DFT-PBEsol run on Rh2Pd (P-3m1), neutral Pd vacancy, 27-atom cell finished: density of states within about 0.4 eV of the Fermi level = 1.533 states/eV per atom
DFT (r2SCAN) run on MgY2Al (P4/mmm) finished: density of states within about 0.4 eV of the Fermi level = 0.656 states/eV per atom
DFT-PBEsol run on Pd3AgAu4In4 (P3m1) finished: density of states within about 0.4 eV of the Fermi level = 0.333 states/eV per atom
r2SCAN+SOC run on L12 TiPt3 (Pm-3m), Zr substituting for Ti, 1 in 8 finished: density of states within about 0.4 eV of the Fermi level = 0.581 states/eV per atom
DFT (r2SCAN) run on Cd4FeOSe4 (I-4), neutral missing cadmium atom, cell size N_atoms = 30 finished: density of states within about 0.4 eV of the Fermi level = 0.214 states/eV per atom, spin polarisation near the Fermi level = -98.29 %, net spin moment of the cell = 14 μB, largest spin moment on one atom = 3.714 μB
hybrid DFT (HSE06) run on LaPdNi3B (P6/mmm), neutral palladium antisite on the lanthanum site (18-fold site), cell size N_atoms = 36 finished: density of states within about 0.4 eV of the Fermi level = 0.231 states/eV per atom
DFT (r2SCAN) run on BaAg4As2 (P42/mnm) finished: density of states within about 0.4 eV of the Fermi level = 0.207 states/eV per atom
DFT-PBEsol run on IrRhPd (P-3m1), neutral missing rhodium atom, cell size N_atoms = 54 finished: density of states within about 0.4 eV of the Fermi level = 1.252 states/eV per atom
HSE03 run on AgAl (P3m1), gold substituting for silver (site 3 of 3), doped with 8.33% gold finished: density of states within about 0.4 eV of the Fermi level = 0.252 states/eV per atom
DFT (r2SCAN) run on W3Co2Rh (P-1) finished: density of states within about 0.4 eV of the Fermi level = 0.804 states/eV per atom
hybrid DFT (HSE06) run on HfZr3Zn8 (P3m1), neutral missing zinc atom (site 2 of 4), cell size N_atoms = 36 finished: density of states within about 0.4 eV of the Fermi level = 0.744 states/eV per atom
rVV10 run on TaSn4Se10 (P-3m1), neutral missing tin atom (site 2 of 2), cell size N_atoms = 45 (remark: doubtful: the cells may differ in a second way, such as a distortion that only some of them made, so their differences needn't come from the stated change) finished: density of states within about 0.4 eV of the Fermi level = 0.246 states/eV per atom